First-principles data

InGaSe2 [R3m] (light: sun, lifetime: 1, gap: HSE06, bands: semilocal) was studied in a photovoltaic cell's simulation (drift-diffusion, with HSE06's gap and AMSET on r²SCAN's bands), where its cell efficiency in sunlight equals 15.1 %, its open-circuit voltage in sunlight equals 0.61 V, its short-circuit current per watt in sunlight equals 334 mA/W and its fill factor in sunlight equals 74 %.
Within a photovoltaic cell's simulation (drift-diffusion, with HSE06's gap and AMSET on r²SCAN's bands), As8Ga9N [P1, no. 1] is found to have a cell efficiency in sunlight of 4.2 %, a fill factor in sunlight of 51 %, a short-circuit current per watt in sunlight of 432 mA/W and an open-circuit voltage in sunlight of 0.19 V.
Within a photovoltaic cell's simulation (drift-diffusion, with HSE06's gap and AMSET on r²SCAN's bands), AlCdSbSe [Pca21, no. 29] is found to have a cell efficiency in sunlight of 17.7 %, a fill factor in sunlight of 80 %, a short-circuit current per watt in sunlight of 242 mA/W and an open-circuit voltage in sunlight of 0.91 V.
As2GaNa3 [Ibam, no. 72] (light: sun, lifetime: 1, gap: HSE06, bands: semilocal) was studied in a photovoltaic cell's simulation (drift-diffusion, with HSE06's gap and AMSET on r²SCAN's bands), where its cell efficiency in sunlight equals 13.7 %, its open-circuit voltage in sunlight equals 0.65 V, its short-circuit current per watt in sunlight equals 282 mA/W and its fill factor in sunlight equals 75 %.
Within a photovoltaic cell's simulation (drift-diffusion, with HSE06's gap and AMSET on r²SCAN's bands), As4Ga2MgSi [I-42m, no. 121] (light: sun, lifetime: 1, gap: HSE06, bands: semilocal) is found to have a cell efficiency in sunlight of 17.9 %, an open-circuit voltage in sunlight of 0.89 V, a short-circuit current per watt in sunlight of 251 mA/W and a fill factor in sunlight of 80 %.
Within a photovoltaic cell's simulation (drift-diffusion, with HSE06's gap and AMSET on r²SCAN's bands), AlAs6Ga5 [P63cm, no. 185] (light: sun, lifetime: 1, gap: HSE06, bands: semilocal) is found to have a cell efficiency in sunlight of 19.0 %, an open-circuit voltage in sunlight of 0.81 V, a short-circuit current per watt in sunlight of 298 mA/W and a fill factor in sunlight of 79 %.
Al4As8GaIn3 [P-42m, no. 111] (light: sun, lifetime: 1, gap: HSE06, bands: semilocal) was studied in a photovoltaic cell's simulation (drift-diffusion, with HSE06's gap and AMSET on r²SCAN's bands), where its cell efficiency in sunlight equals 19.5 %, its open-circuit voltage in sunlight equals 0.87 V, its short-circuit current per watt in sunlight equals 279 mA/W and its fill factor in sunlight equals 80 %.
Within a photovoltaic cell's simulation (drift-diffusion, with HSE06's gap and AMSET on r²SCAN's bands), Zn3InAsTe3 [Pmm2] (light: sun, lifetime: 1, gap: HSE06, bands: semilocal) is found to have a cell efficiency in sunlight of 19.1 %, an open-circuit voltage in sunlight of 0.85 V, a short-circuit current per watt in sunlight of 283 mA/W and a fill factor in sunlight of 80 %.
In2P2TeZn [Imm2, no. 44] (light: sun, lifetime: 1, gap: HSE06, bands: semilocal) was studied in a photovoltaic cell's simulation (drift-diffusion, with HSE06's gap and AMSET on r²SCAN's bands), where its cell efficiency in sunlight equals 19.3 %, its open-circuit voltage in sunlight equals 0.83 V, its short-circuit current per watt in sunlight equals 293 mA/W and its fill factor in sunlight equals 79 %.
Within a photovoltaic cell's simulation (drift-diffusion, with HSE06's gap and AMSET on r²SCAN's bands), C4I5K4Pt2Rb5 [C2/m, no. 12] (light: sun, lifetime: 1, gap: HSE06, bands: semilocal) is found to have a cell efficiency in sunlight of 16.4 %, an open-circuit voltage in sunlight of 0.75 V, a short-circuit current per watt in sunlight of 286 mA/W and a fill factor in sunlight of 77 %.
Within a photovoltaic cell's simulation (drift-diffusion, with HSE06's gap and AMSET on r²SCAN's bands), HgIn4Se9Zn2 [P1, no. 1] is found to have a cell efficiency in sunlight of 18.5 %, a fill factor in sunlight of 81 %, a short-circuit current per watt in sunlight of 243 mA/W and an open-circuit voltage in sunlight of 0.94 V.
Within a photovoltaic cell's simulation (drift-diffusion, with HSE06's gap and AMSET on r²SCAN's bands), As2Ba3InNaO5Sc2 [I-4m2, no. 119] (light: sun, lifetime: 1, gap: HSE06, bands: semilocal) is found to have a cell efficiency in sunlight of 15.3 %, an open-circuit voltage in sunlight of 0.89 V, a short-circuit current per watt in sunlight of 230 mA/W and a fill factor in sunlight of 74 %.